DFT results

With r2SCAN+rVV10, we obtain for one Ne atom in amorphous SiO<sub>2</sub> network (static structure, most stable location in one simulation box, center-to-nearest-atom distance in undisturbed glass: 2.82 Å, shortest contact: Ne···O 2.84 Å) (remark: a learned potential made the glass) a highest harmonic frequency of the guest (host atoms fixed) of 100 1/cm, a 2nd highest harmonic vibrational wavenumber of the guest in the rigid glass of 60 1/cm and a 3rd highest harmonic vibrational wavenumber of the guest in the rigid glass of 40 1/cm.